DFT results

| crystal | case | method | remark | result |
|---|---|---|---|---|
| reaction chd* → cyclo[CH2CHCHCHCHCH]* + H* on Ru(0001) precovered with 1.9 chd per nm² | 1.59 nm² cell, chd: 1,3-cyclohexadiene | harmonic transition-state theory on RPBE//rev-vdW-DF2 | may be too fast, as any rise to the separated fragments isn't counted; the reactant is unbound in this method, so this means little | log10(k_f/s⁻¹) at 200 °C 12.4; log10(k_f/s⁻¹) at 300 °C 12.5; log10(k_f/s⁻¹) at 400 °C 12.6 |
| reaction Mo(CH2CHCH2)Cp(CO)2* + O* → Mo(cyclo[CCHCHCHCH])(CH2CHCH2)(CO)2* + OH* on Mo(111) | - | harmonic transition-state theory on RPBE//rev-vdW-DF2 | - | log₁₀(k_1/s⁻¹), forward step, per site with θ = 1 for each adsorbed reactant, T = 200 °C 7.2; log₁₀(k_1/s⁻¹), forward step, per site with θ = 1 for each adsorbed reactant, T = 300 °C 8.2; log₁₀(k_1/s⁻¹), forward step, per site with θ = 1 for each adsorbed reactant, T = 400 °C 8.9; log10 of the reverse rate constant in s⁻¹ at 300 °C, per site at unit coverages 8.7 |
| reaction Ir(MeCp)(chd)* → Ir(chd)* + (MeCp)* on Ir(211) precovered with 5.5 H per nm² | 1.82 nm² cell, chd: 1,3-cyclohexadiene | harmonic transition-state theory on rev-vdW-DF2 | this method missed its lab check on clean surfaces' barriers; an adsorbate's ring lies on the surface, and has nearly left its metal; may be too fast, as any rise to the separated fragments isn't counted | log10(k_f/s⁻¹) at 200 °C 12.0; log10(k_f/s⁻¹) at 300 °C 12.3; log10(k_f/s⁻¹) at 400 °C 12.5 |
| the reaction AlH3(N(CH3)3)* → AlH3* + N(CH3)3* on Rh(111) precovered with 9.9 F per nm² | 1.01 nm² cell | harmonic transition-state theory on RPBE//rev-vdW-DF2 | an adsorbed state may be short-lived; it may split as it lands; may be too fast, as any rise to the separated fragments isn't counted | log10(k_f/s⁻¹) at 200 °C -7.8; log10(k_f/s⁻¹) at 300 °C -4.0; log10(k_f/s⁻¹) at 400 °C -1.3 |